DFT results

Calculations on TiSiO4 (space group I-4) with PBE0 yield a theoretical E$_g$ of 6.69 eV.

Calculations on Fr$_4$BiAsSb$_4$ (space group No. 42) with HSE06 hybrid DFT yield a theoretical E$_g$ of 0.64 eV.

Calculations on SrNiCuSi (space group R3m) (on the lattice of SrNiCuGa) with HSE06 hybrid DFT yield a theoretical E$_g$ of 0.00 eV.

Calculations on VMoN (vanadium molybdenum nitride) (space group No. 157) with HSE06 hybrid DFT yield a theoretical E$_g$ of 0.00 eV.

With LC-ωPBE, we obtain for GaBP$_2$ (space group No. 115) (at a pressure of 8 GPa) a theoretical E$_g$ of 5.36 eV.

Calculations on Cs$_4$Sn$_3$PbSb$_4$ (cesium tin lead antimonide) (space group No. 156) ((10$\bar{1}$0) biaxial strain, ε = -0.8%) with DFT-LDA yield a theoretical E$_g$ of 0.37 eV.

With HSE06 hybrid DFT, we obtain for Na$_2$CoSnI$_6$ (sodium cobalt tin iodide) (space group No. 146) (remark: doubtful: the run may have ended in a false, metastable or unconverged electronic or spin state) a theoretical E$_g$ of 0.00 eV.

With r2SCANh, we obtain for CdBeSe$_2$ (cadmium beryllium selenide) (space group No. 122) a theoretical E$_g$ of 2.87 eV.

Calculations on In$_5$PAs$_2$Sb$_2$ (space group No. 160) with HSE06 hybrid DFT yield a theoretical E$_g$ of 0.00 eV.

With evGW0@r2SCAN, we obtain for B$_4$N$_3$P (space group No. 8) ((001) biaxial strain, ε = -0.5%) a theoretical E$_g$ of 1.97 eV.

Calculations on PtCuAl$_2$ intermetallic (space group No. 187) with DFT (PBEsol) yield a theoretical E$_g$ of 0.00 eV.

Calculations on Al$_2$Pd$_3$Zn intermetallic (space group No. 123) with HSE06 hybrid DFT yield a theoretical E$_g$ of 0.00 eV.

With HSE06 hybrid DFT, we obtain for tin diselenide (SnSe$_2$) (space group No. 166) a theoretical E$_g$ of 0.99 eV. In experiments on SnSe2 (P-3m1), the band gap is 1.0 eV.

With HSE06 hybrid DFT, we obtain for chalcopyrite ZnSnN2 (space group I-42d) a theoretical E$_g$ of 1.23 eV.

Calculations on RbScTe$_2$ (rubidium scandium telluride) (space group No. 160) with WC yield a theoretical E$_g$ of 0.87 eV.

With HSE06 hybrid DFT, we obtain for Zr$_4$ZnInN$_2$ (zirconium zinc indium nitride) (space group No. 187) (fixed Ti$_4$ZnInN$_2$ cell) a theoretical E$_g$ of 0.00 eV.

With vdW-DF-cx, we obtain for Ta$_2$Co intermetallic (space group No. 140) ((110) biaxial strain, ε = -1%) a theoretical E$_g$ of 0.00 eV. Experimentally, unstrained Ta2Co (C16, I4/mcm) has a band gap of 0 eV (a metal, no gap).

Calculations on InGaAl2P4 (space group P3m1) with r2SCAN meta-GGA yield a theoretical E$_g$ of 1.53 eV.

Calculations on SbSe$_2$ (space group No. 12) with r2SCAN+rVV10 yield a theoretical E$_g$ of 0.89 eV.

With TASK, we obtain for Na2HgSiSe4 (space group I-42m) a theoretical E$_g$ of 2.38 eV.

Calculations on ScPdCu$_2$Ni$_2$ intermetallic (space group No. 44) with HSE06 hybrid DFT yield a theoretical E$_g$ of 0.00 eV.

With HSE06 hybrid DFT, we obtain for Ca2PdCuN2 (space group Pmmm) a theoretical E$_g$ of 0.00 eV.

With DD-RSH-CAM+SOC, we obtain for BeZn$_3$Te$_4$ (beryllium zinc telluride) (space group No. 115) ((100) biaxial strain, ε = -1.2%) a theoretical E$_g$ of 2.53 eV.

With vdW-DF3-opt1, we obtain for Ba$_2$C$_3$ (barium carbide) (space group No. 58) a theoretical E$_g$ of 0.74 eV.